First-principles data

formula	system	method	remark	result
a-InGaZnO$_{4}$ cooled at a rate of 3 × 10¹² K/s	O atom (bonded to 4 In at 2.21 to 2.28 Å), defect-free, quenched sample 7	LAK on r²SCAN geometries	such values missed their lab check; a learned potential made the glass	electric quadrupole coupling constant C_Q of the O-17 nucleus 2.46 MHz
amorphous In-Ga-Zn oxide (In:Ga:Zn = 4:2:3)	O atom (bonded to 1 In and 2 Ga at 1.84 to 2.31 Å), defect-free, quenched sample 2	LAK on r²SCAN geometries	such values missed their lab check; a learned potential made the glass	electric quadrupole coupling constant C_Q of the O-17 nucleus 5.42 MHz
non-crystalline In–Ga–Zn oxide with [In]:[Ga]:[Zn] = 2:1:1	O atom (bonded to 3 In and 1 Zn; 3.12 Å from the defect) at an O vacancy holding one H (charge -1; as H on metal; the missing O was bonded to 3 In and 1 Zn; nearest metals Zn at 1.9 Å, In at 2.2 Å, In at 2.2 Å, In at 2.8 Å and Zn at 3.5 Å)	LAK on r²SCAN geometries	such values missed their lab check; a learned potential made the glass; it may ionize in a larger cell; metals trap two of the electrons, and in HSE06 such forms are almost never as stable as charge +1	electric quadrupole coupling constant C_Q of the O-17 nucleus 1.84 MHz
amorphous In-Zn-O with In:Zn = 1:1	O atom (bonded to 3 In and 1 Zn; 3.54 Å from the defect) at interstitial H (charge -1; as a hydroxyl; nearest metals In at 2.6 Å, In at 2.6 Å, Zn at 2.7 Å, In at 2.7 Å and In at 2.9 Å)	r²SCAN	such values missed their lab check; a learned potential made the glass; it may ionize in a larger cell; metals trap two of the electrons, and in HSE06 such forms are almost never as stable as charge +1	electric quadrupole coupling constant C_Q of the O-17 nucleus 4.14 MHz; asymmetry parameter of the nuclear quadrupole interaction 0.69